Simulation summary

Q: What does r2SCAN+rVV10 give for ScTe3 (space group Cmcm)?
A: The daylight through a 10 nm film is 32 %.

Q: What does r2SCAN + spin-orbit coupling give for magnesium chromium oxide (Mg2Cr2O7) (space group P-1)?
A: The magnetic anisotropy constant is 0.025 MJ/m³ and the magnetic anisotropy energy is 0.020 meV per magnetic atom.

Task: estimate the HSE06 result for titanium fluoride (TiF2) (space group Pc).
Answer: calculated least direct gap 1.83 eV

Q: What does r2SCAN+rVV10 give for recoil-free γ-ray resonance absorption by gold-197 in AuGeTe3 (space group C2/m)?
A: The quadrupole splitting (Au) is 2.17 mm/s, the field gradient Vzz (Au) is 19.7 ×10²¹ V/m² and the field gradient's asymmetry (Au) is 0.49.

Q: What does r2SCAN give for recoil-free γ-ray resonance absorption by iridium-193 in scandium iridium antimonide (ScIrSb) (space group Pnma)?
A: The quadrupole splitting (Ir) is 1.58 mm/s, the field gradient Vzz (Ir) is 10.2 ×10²¹ V/m² and the field gradient's asymmetry (Ir) is 0.11.

Task: estimate the r2SCAN with HSE06 band edges result for Cl replacing O in calcium titanium oxide (Ca3Ti2O7) (space group Cmc21) (8b (0.2 0.19 0.52), allowed μ_i giving the lowest defect E_form) (remark: further charges may be stable).
Answer: formation energy with Fermi level at valence band top (charge 0) 1.21 eV

Task: estimate the r2SCAN+rVV10 result for tetragonal Pt2Si(100) on hexagonal CuS(0001).
Answer: work of separation 1.33 J/m², shortest distance across 2.37 Å and contact potential -0.37 eV

Q: What does r2SCAN with HSE06 band edges give for La on In's site in SrLaInO4 (space group Pca21) (in the growth that favours it most)?
A: The formation energy with Fermi level at valence band top (charge 0) is 1.05 eV.